Calculated properties

Calculations on H at the coincidence interface of Cu(111) with N-terminated wurtzite AlN(000-1) (one solute atom per 0.72 nm², matched at 13:9 surface cells, rotated by 13.9°, AlN strained by -2.2% and -2.2%) with DFT (PBEsol) (remark: not checked against measurements; an idealized interface, with no sites tried inside the AlN; the cell's two interfaces act on each other across the thin layer) yield a segregation energy at the most stable site, relative to an interstitial site in bulk Cu (negative = favorable segregation) of -0.86 eV.